Computed values

Crystal  Space group  Case  Theory  Remark  Result
alpha-aluminum oxide  R-3c  Hf(Al)–La(Al)  HSE06  some electrons of Hf_Al–La_Al(-2) may be the host's own; the host may rearrange around Hf_Al–La_Al(-2)  (-/2-) defect level above the top of the valence band 7.83 eV; (-/2-) defect level below the bottom of the conduction band 0.28 eV
diamond-cubic germanium  -  F(i)–F(i)  HSE06  shallow levels aren't counted  highest stable q 0 e; lowest stable net charge -2 e
tetradymite-type Bi2Te2Se  R-3m  F(Se)  DD-RSH-CAM  -  (+/0) defect level above the top of the valence band 0.58 eV; (+/0) defect level below the bottom of the conduction band 0.00 eV
MgGeSb2  I-42d  (001) surface, ending in half a plane of Sb over MgGe  r2SCAN+rVV10  -  outward displacement of the outermost Sb atoms relative to the slab centre 0.15 angstrom
Ga2InZn2  I4/mmm  (001) surface plane, outermost layer a half-occupied layer of In, subsurface Zn  r2SCAN  -  surface formation energy 0.82 J/m^2
AlIrY  Pnma  (101) surface plane, outermost layer YIr, subsurface Y  r2SCAN  -  direction-averaged surface stress (tensile positive) 2.0 N/m
sphalerite-type cadmium telluride  -  Se(Te), in the growth regime where the defect forms most readily  r2SCAN+rVV10 with HSE06 band edges  -  formation energy E_f of the defect with charge 0 for a Fermi level at the top of the valence band 0.09 eV
zircon gadolinium vanadate  -  -  r2SCAN  -  total magnetic moment per atom 0.00 Bohr magnetons per atom
double perovskite barium magnesium tungstate  -  (100) surface plane, outermost layer O, subsurface 2 Ba, from the bulk band edges  r2SCAN  -  CBM depth below vacuum 0.91 eV
anatase titanium dioxide  I4_1/amd  molybdenum hopping between interstitial positions, 6+ charge state  r2SCAN  -  E_mig for 3D diffusion 2.51 eV
Pt3Co  Pm-3m  Cu at infinite dilution  r2SCAN  it replaces Co  ΔH_sol at saturation 0.00 eV; volume change ΔV -0.7 Å³ per solute atom
C20H12FeN8Pd  P-1  (-111) surface plane, outermost layer H, subsurface H (out of CH), a half-occupied layer of N, a half-occupied layer of C, C, a half-occupied layer of N, C (out of CH), CH2 and C, from the bulk band edges  HSE06  -  CBM depth below vacuum 2.92 eV